DFT results

surface reaction Al(CH3)2Cl(a) → Al(CH3)2(a) + Cl(a) on the Al termination of θ-CuAl2(001) in the presence of preadsorbed Cu (21.9 atoms per nm²), 1.46 nm² cell by harmonic transition-state theory on RPBE//rev-vdW-DF2 (remark: the layer has a lower arrangement that the search missed; the barrier may be too high, as the path starts above the reactants' lowest state; the surface itself rearranges; counts from the reactant's rearranged layer; the top may be too high, as its layer is in a higher form than the reactant's; the layer is metastable) → log10 of the reactive sticking coefficient at 300 °C -11.0
the reaction Rh(C2H4)2(Cp)* → Rh(cyclo[CCHCHCHCH])(C2H4)2* + H* on Rh(111) precovered with 5.1 O per nm², 1.57 nm² cell by harmonic transition-state theory on optB88-vdW//rev-vdW-DF2 (remark: the same calculation in rev-vdW-DF2 missed its lab check on clean surfaces' barriers; any barrier to entering the layer is left out; may be too fast, as any rise to the separated fragments isn't counted) → log10 of the reactive sticking coefficient at 300 °C, neglecting site blocking by the layer 0.0
the reaction chd* → cyclo[CH2CHCHCHCHCH]* + H* on Mo(110) precovered with 10.7 H per nm², 1.12 nm² cell, chd: 1,3-cyclohexadiene by harmonic transition-state theory on RPBE//rev-vdW-DF2 (remark: any barrier to entering the layer is left out; may be too fast, as any rise to the separated fragments isn't counted) → log10 of the reactive sticking coefficient at 300 °C, neglecting site blocking by the layer -1.6
the reaction Ru(CH2CHCHCH2)(PhEt)* → Ru(CH2CHCHCH2)* + PhEt* on Ru(0001) precovered with 1.3 PhEt per nm², 1.59 nm² cell, PhEt: ethylbenzene by harmonic transition-state theory on RPBE//rev-vdW-DF2 (remark: an earlier saddle may be higher; may be too fast, as any rise to the separated fragments isn't counted) → log10 of the reactive sticking coefficient at 300 °C, neglecting site blocking by the layer -11.8
the reaction SiH4* → SiH3* + H* on Si-terminated C54-TiSi2(111) precovered with 8.8 Br per nm², 1.36 nm² cell by harmonic transition-state theory on optB88-vdW//rev-vdW-DF2 (remark: the same calculation in rev-vdW-DF2 missed its lab check on clean surfaces' barriers; the layer has a lower arrangement that the search missed; the barrier may be too high, as the path starts above the reactants' lowest state; the surface itself rearranges; counts from the reactant's rearranged layer; the top may be too high, as its layer is in a higher form than the reactant's; the search may have missed a lower arrangement of the layer; may include a further rebuilding of the surface; the layer is metastable) → log10 of the reactive sticking coefficient at 300 °C, neglecting site blocking by the layer -13.2
F–H bond scission in adsorbed HF on Ir(211) with a F precoverage of 14.6 × 10^14 cm⁻², 1.09 nm² cell by harmonic transition-state theory on RPBE//rev-vdW-DF2 (remark: the layer has a lower arrangement that the search missed; the layer rearranges into a higher form than its reference, and a lower one may exist; only an estimate, as no saddle converged) → log10 of the reactive sticking coefficient at 300 °C, neglecting site blocking by the layer -21.0
surface reaction Al(CH3)3(a) → Al(CH3)2(a) + CH3(a) on Al-terminated RuAl(100) with Ru preadsorbed at 22.3 atoms nm⁻², 1.07 nm² cell by harmonic transition-state theory on r2SCAN+rVV10//rev-vdW-DF2 (remark: the same calculation in rev-vdW-DF2 missed its lab check on clean surfaces' barriers; the program warned about an electronic state; the layer is metastable; no saddle was found on the path; may be too fast, as any rise to the separated fragments isn't counted) → log10 of the reactive sticking coefficient at 300 °C 0.0
surface reaction SiH3N(CH3)2(ads) → SiH2N(CH3)2(ads) + H(ads) on Ni/Si-terminated NiSi(111) initially covered with CH2CHCH2 at 1.7 per nm², 1.16 nm² cell by harmonic transition-state theory on r2SCAN+rVV10//rev-vdW-DF2 (remark: the same calculation in rev-vdW-DF2 missed its lab check on clean surfaces' barriers; may be too fast, as any rise to the separated fragments isn't counted) → log10 of the reactive sticking coefficient at 300 °C, neglecting site blocking by the layer 0.0
MoSi2(112) surface reaction MoOCl4* → MoOCl3* + Cl* (tetragonal structure, Si-terminated slab, 16.9 at./nm² of preadsorbed Si), 1.24 nm² cell by harmonic transition-state theory on rev-vdW-DF2 (remark: this method missed its lab check on clean surfaces' barriers; the layer has a lower arrangement that the search missed; the saddle has no imaginary mode on a rigid slab; the surface itself rearranges; counts from the reactant's rearranged layer; the saddle is mainly another motion than the bond's breaking; may be too fast, as any rise to the separated fragments isn't counted) → log10 of the reactive sticking coefficient at 300 °C 0.0
reaction RhCl3* → RhCl2* + Cl* on Si-terminated MnP-type RhSi(011) (axes b < a < c) precovered with 3.8 N(CH3)2 per nm², 1.58 nm² cell by harmonic transition-state theory on rev-vdW-DF2 (remark: this method missed its lab check on clean surfaces' barriers; the layer rearranges into a higher form than its reference, and a lower one may exist; may be too fast, as any rise to the separated fragments isn't counted) → log10 of the reactive sticking coefficient at 300 °C, neglecting site blocking by the layer 0.0
the reaction AlH2(CH3)* → AlH2* + CH3* on Al/Ir-terminated IrAl(110) by harmonic transition-state theory on rev-vdW-DF2 (remark: this method missed its lab check on barriers; the barrier may be far too high, as the path may not begin at the reactant's lowest pose) → log10 of the reactive sticking coefficient at 300 °C 0.0